Simulation summary

compound & case & method & remark & lg θ$_{eq}$ for molecular adsorption at 250 °C, with no reactions considered \\
\hline
aminated monoclinic HfO2(001), with 3.8 bridging NH2 and 3.8 bridging OH per nm² & tetrakis(dimethylamido)hafnium adsorbed, 1.06 nm² cell, gas at 10 Pa & transition-state theory on optB88-vdW//r2SCAN+rVV10 & not checked against measurements; crowded by its periodic images; the slab has a lower form & -8.0 \\
amorphous Al$_{2}$O$_{3}$ with 7.2 × 10¹⁴ F atoms/cm² & methoxo(methyl)bis(methylcyclopentadienyl)hafnium adsorbed, 2.22 nm² cell, gas at 10 Pa & transition-state theory on rev-vdW-DF2//r2SCAN+rVV10 & not checked against measurements; one patch of a glass that a learned potential made; the slab has a lower form & 0.0 \\
hydroxylated (0001) surface of wurtzite ZnO with 5.6 bridging OH groups per nm² & bis(ethylcyclopentadienyl)ruthenium adsorbed on a full inhibitor layer of (dimethylamino)trimethylsilane (bound by SiMe3(NMe2) + H* → SiC3H9* + C2H7N; 2.8 per nm²), less one molecule per cell,, 1.44 nm² cell, gas at 10 Pa & transition-state theory on HSE06-D3(BJ)//r2SCAN+rVV10 & not checked against measurements; the polar slab has an unscreened field; with estimated vibrations & -4.8 \\
chlorine-functionalized SiO$_{2}$(101) in the α-cristobalite phase with 4.9 Cl per nm² & bis(cyclopentadienyl)ruthenium adsorbed, 1.63 nm² cell, gas at 10 Pa & transition-state theory on rev-vdW-DF2//r2SCAN+rVV10 & not checked against measurements & -9.1 \\
Si(100)-(2×1):H with one H per dimer atom & bis(acetylacetonato)dicarbonylruthenium adsorbed, 2.36 nm² cell, gas at 10 Pa & transition-state theory on HSE06-D3(BJ)//r2SCAN+rVV10 & not checked against measurements & -8.8 \\
4H-SiC(0001) with each outermost Si atom capped by a single OH & tetrakis(ethylmethylamido)hafnium adsorbed, 1.80 nm² cell, gas at 10 Pa & transition-state theory on ωB97M-V//r2SCAN+rVV10 & not checked against measurements; on the hexagonally stacked one of this polytype's two terraces & -8.0 \\
bare W(110) & bis(acetylacetonato)dioxomolybdenum adsorbed on a full inhibitor layer of acetylacetone (enol) (bound by Hacac → C5H7O2* + ½ H2; 2.7 per nm²), 1.48 nm² cell, gas at 10 Pa & transition-state theory on r2SCAN+rVV10 & not checked against measurements; with estimated vibrations & -6.7 \\
amorphous TiO2 with 4.1 OH per nm², carrying the product of Ru(acac)2(CO)2 → Ru(acac)2(CO)* + CO & H2 adsorbed, 1.46 nm² cell, gas at 10 Pa & transition-state theory on optB88-vdW//r2SCAN+rVV10 & not checked against measurements; one patch of a glass that a learned potential made & -7.9 \\